First-principles data

wurtz-stannite Ag2ZnSiS4, (001) biaxial strain, ε = +2%
functional: PBEsol
lowest zone-center optical phonon frequency (negative if imaginary): 36.17 cm⁻¹

GaAl3N2P2 (P3m1, trigonal), (0001) biaxial strain, ε = +3%
functional: vdW-DF2
lowest zone-center optical phonon frequency (negative if imaginary): 91.91 cm⁻¹